DFT results

We ran GGA-PBE on Fe2B2Si (Cmcm) and found that its highest spin moment of any atom is 1.810 μB.
When SnHfPb2O6 (#123) is calculated with HSE, the calculated band gap is 3.63 eV.
We ran EAM (force field) on NiPtCo2 (#12) ((001) biaxial strain, ε = +3.6%) and found that its strain energy is 14.23 meV atom⁻¹ and its avg. in-plane stress (+ = tension) is 4.657 GPa.
We ran GGA-PBE on In5BN6 (#8) and found that its D_calc is 6.680 g/cm³, its mean NN distance is 1.922 angstrom, its a is 5.859 angstrom, its lattice parameter b is 10.27 angstrom, its length of lattice vector c is 5.834 angstrom and its lattice parameter β (conventional cell) is 108.6 °.